Computed values

BaGeF$_6$ (#166), (11$\bar{2}$0) facet, outermost layer 2 F, subsurface BaGeF$_2$, from the bulk band edges by r2SCAN => ionization energy 9.56 eV
CaPdBN (P4/nmm) by r2SCAN => volume 13.5 Å³ per atom
Ca$_9$CdO$_{10}$ (#12), vacant Cd site ($\mathrm{Va_{Cd}}$), growth conditions giving the lowest defect formation energy by r2SCAN with HSE06 band edges (remark: further charges may be stable) => formation energy with Fermi level at valence band top (charge +1) 4.12 eV, formation energy with Fermi level at valence band top (charge -1) 4.45 eV, formation energy with Fermi level at valence band top (charge -2) 5.92 eV
Sr$_{11}$In$_7$ (#225), (111) facet, outermost layer In, subsurface 3 Sr by r2SCAN => work function 2.94 eV
CsMgH$_3$ (#166), Zn at the Mg position ($\mathrm{Zn_{Mg}}$), Wyckoff position 3b (0, 0, 0.5), chemical potentials fixed by the host's decomposition products by r2SCAN with HSE06 band edges => formation energy with Fermi level in mid gap 1.30 eV
ε-Bi$_2$O$_3$ (#56), (110) facet, outermost layer BiO, subsurface BiO and 2 O, from the bulk band edges by r2SCAN => ionization energy 5.29 eV
ordered MgSn$_{0.5}$Si$_{0.5}$P$_2$ (#82), C at the P position ($\mathrm{C_{P}}$) by DD-RSH-CAM => transition level above valence band (0/-1) 0.59 eV, transition level below conduction band (0/-1) 1.91 eV
bixbyite In$_2$O$_3$ (#206), Hf at the In position adjacent to Sn at the In position ($\mathrm{Hf_{In}}$–$\mathrm{Sn_{In}}$) by r2SCAN => binding energy (positive if they attract) (Hf_In(+1) + Sn_In(+1) → Hf_In–Sn_In(+2)) -0.33 eV
RhAsS (#29), (001) facet, outermost layer S, subsurface Rh, from the bulk band edges by HSE06 => electron affinity 3.88 eV
NiIrCuGa (#216), (100) facet, outermost layer CuGa, subsurface NiIr by r2SCAN => work function 3.68 eV
Mg$_2$Rh$_3$Sb$_2$ (#160), (0001) facet, outermost layer Sb, subsurface Rh by r2SCAN => work function 4.76 eV
rock-salt BaS (#225), K at the Ba position ($\mathrm{K_{Ba}}$) by r2SCAN+rVV10 with HSE06 band edges (remark: further charges may be stable) => unpaired electrons (charge 0) 1, unpaired electrons (charge -1) 0.00
Ag$_3$InAl$_2$Se$_6$ (#82), (110) facet, outermost layer 3 Se, subsurface Ag$_3$In$_2$Al, from the bulk band edges by r2SCAN+rVV10 => electron affinity 4.64 eV
wurtzite ZnSe (P63mc), Zn migration by the interstitial mechanism, charge: 2, path: the easiest by HSE06 on a learned potential's paths => migration barrier 0.19 eV
Sr$_3$Ag$_2$ (#148), (0001) facet, outermost layer a half-occupied layer of Sr, subsurface 3 Sr by r2SCAN => tensile surface stress averaged over directions 0.4 N/m
Ti3Ni4P4 (Pm), (100) surface, ending in Ti over Ni and 2 P and, on the other side, ending in Ni over P by r2SCAN => mean surface energy 1.78 J/m², mean tensile surface stress averaged over directions -0.3 N/m